Compound  Symmetry  System  Method  Remark  Result
In15SnO24(40-41)  R-3  -  r2SCAN  -  E_surf 1.0 J m⁻²
CdZn4Te4S  Imm2  -  HSE06  -  computed smallest valence-to-conduction band separation at the same k-point 2.02 eV; computed electronic band gap Eg with SOC included 1.79 eV
ordered Cd0.5Zn0.5GeP2  I-4  -  HSE06 with spin-orbit coupling where it matters, at 300 K  -  HSE06 hole DOS mass 0.63 mₑ
La3Si2O7Cl3  P2_1  -  DD-r2SCANH with spin-orbit coupling  -  lowest direct band-to-band transition energy minus band gap in DD-r2SCANH 0.19 eV
rhombohedral Mn5Al8  -  -  r2SCAN  -  spin polarization of the current (negative for minority spin) -3 %; min. plasma freq. over all directions 1.50 eV; highest Drude plasma frequency along any direction 1.67 eV; resistivity–mean free path product 39.2 10⁻¹⁶ Ω m²; best-axis resistivity scaling figure of merit ρ0 × λ 37.5 10⁻¹⁶ Ω m²; product of bulk resistivity and mean free path along the least favourable axis 43.0 10⁻¹⁶ Ω m²
YBi3Ta12O36  Cm  (100) surface  r2SCAN  -  E_surf 0.9 J m⁻²
BaSr2MgSi2O8  P-3m1  -  HSE06  -  computed energy band gap 6.8 eV
Cu2MoO4  Fddd  -  r2SCAN  -  V/N 15 A^3/atom
Ba2CoO4  P2_1/c  -  r2SCAN+U  -  noncollinear stabilization energy relative to the most stable collinear configuration 0.0 meV per magnetic atom; stabilisation energy of non-collinear magnetic order at fixed crystal structure 0.0 meV per magnetic atom; noncoplanar energy gain ΔE vs. the lowest collinear or coplanar spin arrangement 0.0 meV per magnetic atom; energy gain of the lowest magnetic state found (collinear or noncollinear) over the trial's own order 0.0 meV per magnetic atom; net magnetic moment per magnetic atom with unconstrained spin directions 0.00 μ_B; μ₀M (noncollinearity allowed) 0.00 T
CaGa2Sb2O7  R32  -  G0W0 from r2SCAN (with r2SCAN's spin-orbit coupling added)  -  computed direct QP gap (G₀W₀+SOC) 5.43 eV; computed offset of the smallest direct gap above the band gap in G0W0 with SOC 0.14 eV
K3Ag3As2(0001)  R-3m  -  RPBE  relaxed again to a volume 15% larger than its try's  adsorption energy of atomic oxygen at the GGA-RPBE level 1.07 eV; RPBE Ead(CO) -0.19 eV; RPBE ΔΔE_ads (O − CO) 1.25 eV
ZnBe2Se3  Cc  substitutional arsenic impurity at the selenium site (As(Se))  the study of a defect (r2SCAN, against HSE06's band edges, with one trapped carrier's self-interaction removed)  -  formation energy of the defect with the Fermi level at mid-gap, under growth conditions that favour it 0.31 eV